{"formula": "adsorbate-free Rh(111)", "case": "surface Rh atom (bonded to H and 9 Rh; 0.1 Å above the adsorbate-free surface's top heavy atom) beside intact adsorbed SiMe3(NHSiMe3), surface concentration Γ = 1.01 nm⁻²", "xc": "r2SCAN+rVV10", "remark": "at best metastable, as a reacted form is lower", "d(Rh–H) [angstrom]": 1.93, "d_min(Rh–Rh) [angstrom]": 2.68, "longest Rh-Rh bond distance [angstrom]": 2.71}